optB88-vdW on rev-vdW-DF2 geometries predicts that an ordered monolayer of the silanetriol C2H8O3Si (O-H* + R-Si(OH)3 → O-Si(OH)2R* + H2O, R = ethyl) on 4H-SiC(0001), with one OH on each top Si atom (remark: this kind of calculation missed its lab check; on the hexagonally stacked one of this polytype's two terraces; the silanes aren't cross-linked) has a surface density that minimises the energy per adsorbed molecule (3.49, 4.07 and 4.88 compared) of 3.49 molecules/nm².

rev-vdW-DF2 predicts that an ordered monolayer of the carboxylic acid C12H25NO2 (R-COOH → RCOO* + H*, R = 11-aminoundecyl, H* on a surface anion) on bare monoclinic HfO2(-111) (remark: this kind of calculation missed its lab check) has a coverage Γ with the lowest energy per adsorbed molecule (2.29 or 4.58) of 2.29 molecules/nm².

optB88-vdW on rev-vdW-DF2 geometries predicts that an ordered monolayer of the carboxylic acid C5H10O2 (R-COOH → RCOO* + ½ H2, R = butyl) on bare (111)-oriented aluminum surface (remark: this kind of calculation missed its lab check) has a surface density that minimises the energy per adsorbed molecule (3.63, 4.15 and 4.84 compared) of 3.63 molecules/nm².

r²SCAN+rVV10 on rev-vdW-DF2 geometries predicts that an ordered monolayer of the carboxylic acid C7H6O2 (R-COOH → RCOO* + H*, R = phenyl, H* on a surface anion) on bare ZnO(10-10) in the wurtzite structure (remark: this kind of calculation missed its lab check) has a surface density that minimises the energy per adsorbed molecule (2.39, 2.98 and 3.98 compared) of 2.98 molecules/nm².

r²SCAN+rVV10 on rev-vdW-DF2 geometries predicts that an ordered monolayer of the thiol C12H23F3S (R-SH → RS* + ½ H2, R = 12,12,12-trifluorododecyl) on bare (111)-oriented platinum surface (remark: this kind of calculation missed its lab check) has a surface density that minimises the energy per adsorbed molecule (3.75, 4.28 and 5 compared) of 3.75 molecules/nm².

rev-vdW-DF2 gives an ordered monolayer of the thiol C4H10S (R-SH → RS* + H*, R = butyl, H* on a surface anion) on bare AlN(10-10) (remark: this kind of calculation missed its lab check) a surface density that minimises the energy per adsorbed molecule (2.59, 3.24 and 4.32 compared) of 3.24 molecules/nm².

optB88-vdW on rev-vdW-DF2 geometries gives an ordered monolayer of the phosphonic acid C12H24F3O3P (R-PO(OH)2 → RPO3H* + ½ H2, R = 12,12,12-trifluorododecyl) on bare TiN(100) (remark: this kind of calculation missed its lab check) a surface density that minimises the energy per adsorbed molecule (3.2, 3.74 and 4.48 compared) of 4.48 molecules/nm².

optB88-vdW on rev-vdW-DF2 geometries gives an ordered monolayer of the thiol C10H5F17S (R-SH → RS* + H*, R = 1H,1H,2H,2H-perfluorodecyl, H* on a surface anion) on bare hexagonal La2O3(0001) (remark: this kind of calculation missed its lab check; at one density or more, includes a rearrangement of the surface) a surface density that minimises the energy per adsorbed molecule (2.49, 2.99 and 3.74 compared) of 3.74 molecules/nm².

r²SCAN+rVV10 on rev-vdW-DF2 geometries predicts that an ordered monolayer of the amine C8H19N (R-NH2 → RNH2*, R = octyl) on bare GaN(10-10) (remark: this kind of calculation missed its lab check; at one density or more, protons moved, so the layer isn't quite the equation's product) has a surface density that minimises the energy per adsorbed molecule (2.43, 3.04 and 4.06 compared) of 3.04 molecules/nm².

rev-vdW-DF2 gives an ordered monolayer of the carboxylic acid C12H22O2 (R-COOH → RCOO* + ½ H2, R = undec-10-enyl) on bare (110)-oriented tantalum surface (remark: this kind of calculation missed its lab check; at one density or more, a carboxylate has bent over, and binds through its carbon too) a surface density that minimises the energy per adsorbed molecule (3.72, 4.35 and 5.21 compared) of 3.72 molecules/nm².

r²SCAN+rVV10 on rev-vdW-DF2 geometries predicts that an ordered monolayer of the phosphonic acid C4H11O3P (R-PO(OH)2 → RPO3H* + ½ H2, R = butyl) on bare Pd(111) (remark: this kind of calculation missed its lab check; r2SCAN+rVV10's magnetism here may be an artefact) has a surface density that minimises the energy per adsorbed molecule (3.81, 4.36 and 5.09 compared) of 3.81 molecules/nm².

r²SCAN+rVV10 on rev-vdW-DF2 geometries gives an ordered monolayer of the amine C12H27N (R-NH2 → RNH2*, R = dodecyl) on pristine (100) face of MgO (remark: this kind of calculation missed its lab check) a surface density that minimises the energy per adsorbed molecule (3.25, 3.79 and 4.55 compared) of 4.55 molecules/nm².

rev-vdW-DF2 gives an ordered monolayer of the carboxylic acid C7H5F9O2 (R-COOH → RCOO* + ½ H2, R = 1H,1H,2H,2H-perfluorohexyl) on bare Ru(0001) (remark: this kind of calculation missed its lab check) a surface density that minimises the energy per adsorbed molecule (2.27, 2.65 and 3.17 compared) of 3.17 molecules/nm².

rev-vdW-DF2 predicts that an ordered monolayer of C6H6O (R-OH → RO* + H*, R = phenyl, H* on a surface anion) on (001) face of bare monoclinic ZrO2 (remark: this kind of calculation missed its lab check) has a coverage Γ with the lowest energy per adsorbed molecule (2.48 or 3.73) of 2.48 molecules/nm².

r²SCAN+rVV10 on rev-vdW-DF2 geometries predicts that an ordered monolayer of the sulfonic acid C10H5F17O3S (R-SO3H → RSO3* + H*, R = 1H,1H,2H,2H-perfluorodecyl, H* on a surface anion) on clean β-Ga2O3(010) (remark: this kind of calculation missed its lab check) has a coverage Γ with the lowest energy per adsorbed molecule (1.46 or 2.91) of 1.46 molecules/nm².

r²SCAN+rVV10 on rev-vdW-DF2 geometries predicts that an ordered monolayer of the carboxylic acid C19H38O2 (R-COOH → RCOO* + ½ H2, R = octadecyl) on bare CoSi2(111), ending in a Si-Co-Si trilayer (remark: this kind of calculation missed its lab check) has a surface density that minimises the energy per adsorbed molecule (3.28, 4.1 and 5.47 compared) of 4.10 molecules/nm².

rev-vdW-DF2 predicts that an ordered monolayer of C6H6O (R-OH → RO* + H*, R = phenyl, H* on a surface anion) on pristine (110) face of RuO2 (remark: this kind of calculation missed its lab check; r2SCAN+rVV10's magnetism here may be an artefact; at one density or more, without spin, though the layer may be magnetic) has a surface density that minimises the energy per adsorbed molecule (2.55, 3.4 and 5.1 compared) of 2.55 molecules/nm².

optB88-vdW on rev-vdW-DF2 geometries gives an ordered monolayer of the carboxylic acid C7HF5O2 (R-COOH → RCOO* + ½ H2, R = pentafluorophenyl) on pristine (110) face of RuAl (remark: this kind of calculation missed its lab check; r2SCAN+rVV10's magnetism here may be an artefact) a surface density that minimises the energy per adsorbed molecule (2.66, 3.19 and 3.99 compared) of 3.99 molecules/nm².